First-principles data

formula, space group, system, functional, remark, cell spin magnetic moment [μ_B], largest single-site spin moment (m_max) [μ_B]
zinc monoxide, P3m1, "Vac_Zn× center (site 1 of 6), 36 atoms per supercell", rev-vdW-DF2, "doubtful: the moment doesn't fit the electron count, so bands are partly filled on this k-mesh", 1.158, 0.248